DFT (PBEsol) predicts that the Ti-Ni-In compound TiNi₆In (P4/mmm, No. 123) has a volume of 11.9 Å³ per atom.
DFT-LDA gives B₅N₄As (I4̄, No. 82) a volume of 7.0 Å³ per atom.
AM05 gives In₄Au₄BiSb₃ (indium gold bismuth antimonide) (P4̄3m, No. 215) a volume of 24.9 Å³ per atom.
SevenNet-0 (machine-learned potential) predicts that rocksalt barium monoxide (Fm3̄m, No. 225) (under uniaxial strain of +2.4% in the [001] direction) has a volume of 22.2 Å³ per atom.
PET-OMat-S+D3(BJ) (machine-learned potential) gives Rb4H4TeSSe2 (Cm) a volume of 28.8 Å³ per atom.
r2SCAN+SOC gives Sc₃SiSe₂ (Immm, No. 71) a volume of 20.5 Å³ per atom.
MS0 predicts that Zr2CO (R-3m) (at 4 GPa) has a volume of 12.4 Å³ per atom.
DFT (PBEsol) gives CdHfO₃ (cadmium hafnate) (R3c, No. 161) a volume of 12.7 Å³ per atom.